PBEsol run on Ir at the Σ9 (221)[1-10] symmetric tilt grain boundary in bcc Mo, one solute atom per 0.89 nm² (remark: the same calculation in r2SCAN missed its lab check) finished: impurity segregation energy from substitutional solution in bulk molybdenum, energetically most favourable site (negative if bound) = -1.58 eV